Q: What does r²SCAN give for SrCo3Rh2P2 (Cm)?
A: The average volume per atom is 14.3 Å³ per atom.

Task: estimate the LDA result for the WIrO4 (010) surface (Cmmm) (slab thickness = 13.4 Å).
Answer: specific surface energy 1.40 J/m^2